Calculated properties

1. LiCu2Bi8Sb (P3m1): r²SCAN+rVV10 shear modulus μ 14 GPa, Young modulus 36 GPa
2. C6Cl6 (P21/c), (10-1) surface: r²SCAN+rVV10 specific surface energy 0.12 J/m²
3. BiO2 (C2/c): derived from AMSET without the carriers' screening of phonons (r²SCAN's bands fitted to HSE06's, with spin-orbit coupling), and from the phonons' Boltzmann equation (r²SCAN) dimensionless figure of merit at 900 K, optimised over electron concentration, with the phonon thermal conductivity scaled from 300 K 0.22
4. Tl2HgS2 (P-1): r²SCAN+rVV10 calculated E_gap 0.62 eV
5. Bi(CO3)F (Amm2): rev-vdW-DF2 atomic volume 12.9 Å³ per atom
6. TiAl3 (I4/mmm): isotropic Eliashberg theory in r²SCAN r2SCAN superconducting transition temperature from isotropic Eliashberg theory including any spin-orbit correction 0.0 K
7. Nb2B2C (P-3m1): DFT (r2SCAN) mass per unit volume 7.26 g cm⁻³, energy relative to competing phases 22 meV atom⁻¹, cohesion energy 7.28 eV per atom, electronic DOS g(EF) 0.30 per eV per atom
8. Al2Mo3O8 (P63mc): DFT (r2SCAN) total magnetic moment per atom 0.00 μ_B/atom